DFT results

formula & space group & method & result \\
\hline
Aurivillius-phase SrBi2Ta2O9 & Cmc21 & r²SCAN & gap slope with pressure 0.4 meV/GPa; computed gap slope with log volume -0.03 eV; hydrostatic bulk modulus 83.2 GPa \\
SnAg$_{2}$SrSe$_{2}$S$_{2}$ & C2 & r²SCAN+rVV10 & gap slope with pressure -42.7 meV/GPa; computed gap slope with log volume 1.74 eV; computed least direct gap slope with log volume 1.46 eV; hydrostatic bulk modulus 40.9 GPa \\
In$_{2}$ZnS$_{4}$ & I$\bar{4}$2m & r²SCAN & gap slope with pressure 50.6 meV/GPa; computed gap slope with log volume -1.99 eV; computed least direct gap slope with log volume -1.99 eV; hydrostatic bulk modulus 39.4 GPa \\
BiAuO3 & Pbcm & r²SCAN & gap slope with pressure 2.3 meV/GPa; computed gap slope with log volume -0.18 eV; computed least direct gap slope with log volume 0.79 eV; hydrostatic bulk modulus 78.2 GPa \\
Zr2CoRhBi2 & Pm & r²SCAN & gap slope with pressure 3.7 meV/GPa; computed gap slope with log volume -0.49 eV; computed least direct gap slope with log volume -0.62 eV; hydrostatic bulk modulus 132 GPa \\
CaSnO2S & P4mm & r²SCAN & gap slope with pressure 95.5 meV/GPa; computed gap slope with log volume -9.04 eV; computed least direct gap slope with log volume -8.07 eV; hydrostatic bulk modulus 94.7 GPa \\
Lu$_{2}$SrO$_{4}$ & Cmcm & r²SCAN & gap slope with pressure -21.7 meV/GPa; computed gap slope with log volume 3.02 eV; computed least direct gap slope with log volume 2.88 eV; hydrostatic bulk modulus 139 GPa \\
Rb$_{2}$ZnN$_{12}$ & Pca2$_{1}$ & r²SCAN & gap slope with pressure 4.6 meV/GPa; computed gap slope with log volume -0.07 eV; computed least direct gap slope with log volume 0.13 eV; hydrostatic bulk modulus 15.2 GPa \\
Zr$_{3}$Sc$_{4}$O$_{12}$ & P1 & r²SCAN & gap slope with pressure 10.2 meV/GPa; computed gap slope with log volume -1.97 eV; computed least direct gap slope with log volume -2.51 eV; hydrostatic bulk modulus 194 GPa \\
V$_{2}$Mn$_{2}$SrO$_{8}$ & I4$_{1}$cd & r²SCAN+U & gap slope with pressure -50.3 meV/GPa; computed gap slope with log volume 4.12 eV; computed least direct gap slope with log volume 4.02 eV; log moment slope with log volume 0.12; hydrostatic bulk modulus 81.9 GPa \\
Na$_{4}$Ga$_{3}$Ge$_{3}$O$_{12}$BH$_{4}$ sodalite & - & r²SCAN & gap slope with pressure 47.6 meV/GPa; computed gap slope with log volume -2.54 eV; computed least direct gap slope with log volume -2.54 eV; hydrostatic bulk modulus 53.4 GPa \\
IrPtCaO$_{6}$ & P$\bar{3}$1c & r²SCAN & gap slope with pressure -1.7 meV/GPa; computed gap slope with log volume 0.17 eV; computed least direct gap slope with log volume 0.05 eV; log moment slope with log volume 0.19; hydrostatic bulk modulus 97.5 GPa \\